With WC, we obtain for MgCuO₂ [P-6m2] an electronic density of states near the Fermi level (within about 0.2 eV) of 0.436 states/eV per atom, a Fermi-surface average of vF of 2.992 10⁵ m/s and a DOS spin polarization near EF of 7.08 %.
Calculations on MgCu₄O₅ [R-3m] with WC yield an electronic density of states near the Fermi level (within about 0.2 eV) of 0.777 states/eV per atom and a largest local magnetic moment (spin contribution) of 0.000 μB.
Calculations on rutile MoO₂ with rev-vdW-DF2 yield an electronic density of states near the Fermi level (within about 0.2 eV) of 0.342 states/eV per atom.
With DFT (PBEsol), we obtain for CoNi₂Al [R-3m] (in the CoCu₂Al lattice) an electronic density of states near the Fermi level (within about 0.2 eV) of 1.018 states/eV per atom, a Fermi-surface average of vF of 2.825 10⁵ m/s, a DOS spin polarization near EF of -51.83 % and a largest local magnetic moment (spin contribution) of 1.737 μB.
With r2SCAN+rVV10, we obtain for GeSc₂Se₂Te₂ [R-3m] (at p = 4 GPa) an electronic density of states near the Fermi level (within about 0.2 eV) of 0.640 states/eV per atom.
Calculations on Li₄Mg [C2/m] (biaxial ε∥ = +1.5%, (001) plane) with rev-vdW-DF2 yield an electronic density of states near the Fermi level (within about 0.2 eV) of 0.484 states/eV per atom, a total energy per atom referenced to zero strain of 0.974 meV atom⁻¹ and a direction-averaged in-plane stress σip (positive for tension) of 0.536 GPa.
With DFT (PBE), we obtain for AgCo3 [Pmmm] (on the lattice of FeCo3) an electronic density of states near the Fermi level (within about 0.2 eV) of 0.941 states/eV per atom, a Fermi-surface average of vF of 3.163 10⁵ m/s, a DOS spin polarization near EF of -69.66 % and a largest local magnetic moment (spin contribution) of 1.596 μB.
With DFT (r2SCAN), we obtain for LaPd₂Ge₂ [I4/mmm] (+6.75% [100]/[001] shear strain) an electronic density of states near the Fermi level (within about 0.2 eV) of 0.506 states/eV per atom, a total energy per atom referenced to zero strain of 14.69 meV atom⁻¹ and a shear stress τ of 3.538 GPa.
Calculations on FeCo₂Pt [Pmm2] (+1.6% [010] uniaxial strain) with AM05 yield an electronic density of states near the Fermi level (within about 0.2 eV) of 0.932 states/eV per atom, a DOS spin polarization near EF of -57.00 % and a largest local magnetic moment (spin contribution) of 2.744 μB.
With vdW-DF-C09, we obtain for WAs₂ [I4/mmm] an electronic density of states near the Fermi level (within about 0.2 eV) of 0.678 states/eV per atom.
Calculations on ScHf₂Nb [Pmm2] ((001)-plane biaxial strain: +1.5%, cell clamped out of plane) with DFT (PBE) yield an electronic density of states near the Fermi level (within about 0.2 eV) of 0.959 states/eV per atom, a Fermi-surface average of vF of 2.824 10⁵ m/s, a total energy per atom referenced to zero strain of 6.591 meV atom⁻¹ and a direction-averaged in-plane stress σip (positive for tension) of 3.461 GPa.
Calculations on K2CoNiF6 [P4/mmm] with DFT (PBEsol) (remark: doubtful: the run may have ended in a false, metastable or unconverged electronic or spin state) yield an electronic density of states near the Fermi level (within about 0.2 eV) of 0.776 states/eV per atom, a DOS spin polarization near EF of -66.18 % and a largest local magnetic moment (spin contribution) of 2.617 μB.
Calculations on CrNiSe₂ [P-3m1] with DFT (PBE) (remark: doubtful) yield an electronic density of states near the Fermi level (within about 0.2 eV) of 0.573 states/eV per atom, a Fermi-surface average of vF of 3.376 10⁵ m/s, a DOS spin polarization near EF of 53.07 % and a largest local magnetic moment (spin contribution) of 2.729 μB.
Calculations on a sheet of TiSTe (+1% biaxial strain in its plane) with DFT (PBEsol) (remark: doubtful) yield an electronic density of states near the Fermi level (within about 0.2 eV) of 0.409 states/eV per atom.
Calculations on NiCo₂SiGe [P3m1] (+6.75% [11-20]/[0001] shear strain) with revTPSS yield an electronic density of states near the Fermi level (within about 0.2 eV) of 0.743 states/eV per atom.
Calculations on Ca₄Bi₂PN [Amm2] (in the Sr₄Bi₂PN lattice) with DFT (PBEsol) yield an electronic density of states near the Fermi level (within about 0.2 eV) of 0.195 states/eV per atom.